Computed values

Crystal & Case & Theory & Remark & Result \\
\hline
gas-phase dissociative electron attachment e⁻ + OtBu → tBu⁻ + O & parent molecule: tert-butoxyl radical & CCSD(T)//ωB97X-D3(BJ) & not checked against measurements & thermochemical threshold energy at 0 K 3.91 eV \\
atomic H on W(110) & - & rev-vdW-DF2 & - & net Bader charge on the adsorbate -0.46 e; work function change on adsorption (one adsorbate per 1.14 nm²) -0.01 eV; highest harmonic wavenumber of the adsorbate 1215 cm-1 \\
Sn substituting for Cu at the (211) twin boundary in θ-CuAl2 & substituting for Cu 1.3 Å from the boundary plane, one solute atom per 0.74 nm² & r²SCAN & not checked against measurements; the solute has traded sites with a host atom; the solute relaxes over 1 Å off that site & segregation energy from a substitutional site in bulk CuAl2 (negative if bound) -0.78 eV \\
O vacancy near the interface of SiO2 on Si0.5Ge0.5(001) at the in-plane lattice constant of Si & 0.9 Å into the Si0.5Ge0.5 from interface 1, total charge 0, reaction: Si-Si + H2 → Si-H + H-Si & RPBE & one path at one site in one model; not checked against measurements & energy of the transition state relative to the neutral site alone and H2 in the gas 1.94 eV; energy of the final state relative to the neutral site alone and H2 in the gas 0.16 eV \\